{"formula": "TaZrNbN3", "sg": "P3m1", "xc": "GGA-PBE", "calculated density [g/cm3]": 10.06, "average nearest-neighbour interatomic distance [Å]": 2.215, "a-axis lattice constant [Å]": 3.167, "unit-cell edge length c [Å]": 7.733, "mean interatomic distance between tantalum and its 6 nearest neighbouring atoms [Å]": 2.198}
{"formula": "BaSrZn2N2F2", "sg": "P4mm, #99", "case": "periodic 1/1 multilayer", "xc": "GGA-PBE", "calculated density [g/cm3]": 5.606, "average nearest-neighbour interatomic distance [Å]": 2.322, "a-axis lattice constant [Å]": 3.777, "unit-cell edge length c [Å]": 8.755, "mean interatomic distance between barium and its 4 nearest neighbouring atoms [Å]": 2.611, "mean interatomic distance between strontium and its 4 nearest neighbouring atoms [Å]": 2.416}
{"formula": "molybdenum diselenide", "case": "atomically thin sheet, double layer, interlayer rotation 180°, Se–Se eclipsed across the interface", "xc": "LDA", "valence band maximum below the vacuum level [eV]": 5.57}
{"formula": "LaYNi2C4", "sg": "Pmm2, #25", "case": "periodic 2/2 multilayer", "xc": "r2SCAN+rVV10", "formation energy from the elements [eV/atom]": -0.42}